DFT results

crystal	case	method	remark	Bader charge of Ru (ground state) [e]	Bader charge of Ru (with the core hole, counting its charge) [e]
Ru(0001), with a quarter layer of O in hcp hollows (2×2)	surface Ru atom (bonded to O and 9 Ru, and to 2 C and Cr of the adsorbate; 0.9 Å below the adsorbate-free surface's top heavy atom; one of 3 alike) beside intact adsorbed Cr(CO)6, coverage 0.99 per nm²	r2SCAN on r2SCAN+rVV10 geometries	at best metastable, as a reacted form is lower	0.35	0.03